Calculated properties

KBa2Zn3F12 (R-3m)
functional: HSE06
theoretical energy band gap: 0.17 eV

Ba2La(CO3)3F (P2_1/m)
functional: GW (G0W0 from r²SCAN)
theoretical energy band gap: 7.95 eV